Crystal	Case	Functional	Remark	Result
gaseous Co(CO)2(NO)(NH3)	name: amminedicarbonyl(nitrosyl)cobalt	G0W0@ωB97X-D3(BJ)//ωB97X-D3(BJ)	not checked against measurements; spin-contaminated	binding energy of occupied level 19, counted from the highest, with levels of like energy grouped 19.9 eV; binding energy of occupied level 20, counted from the highest, with levels of like energy grouped 21.6 eV; binding energy of occupied level 21, counted from the highest, with levels of like energy grouped 29.2 eV; binding energy of occupied level 22, counted from the highest, with levels of like energy grouped 33.8 eV; binding energy of occupied level 23, counted from the highest, with levels of like energy grouped 34.7 eV
gaseous P(NH2)(NHtBu)2	name: aminobis(tert-butylamino)phosphine	G0W0@ωB97X-D3(BJ)//ωB97X-D3(BJ)	-	binding energy of occupied level 19, counted from the highest, with levels of like energy grouped 18.3 eV; binding energy of occupied level 20, counted from the highest, with levels of like energy grouped 19.4 eV
gaseous WCl3Br2	name: dibromotrichlorotungsten	G0W0@ωB97X-D3(BJ)//ωB97X-D3(BJ)	not checked against measurements	binding energy of occupied level 19, counted from the highest, with levels of like energy grouped 25.1 eV; binding energy of occupied level 20, counted from the highest, with levels of like energy grouped 26.1 eV
gaseous Cr(acac)	name: (acetylacetonato)chromium	G0W0@ωB97X-D3(BJ)//ωB97X-D3(BJ)	not checked against measurements	binding energy of occupied level 19, counted from the highest, with levels of like energy grouped 19.1 eV; binding energy of occupied level 20, counted from the highest, with levels of like energy grouped 22.3 eV; binding energy of occupied level 21, counted from the highest, with levels of like energy grouped 23.7 eV; binding energy of occupied level 22, counted from the highest, with levels of like energy grouped 24.4 eV; binding energy of occupied level 23, counted from the highest, with levels of like energy grouped 31.1 eV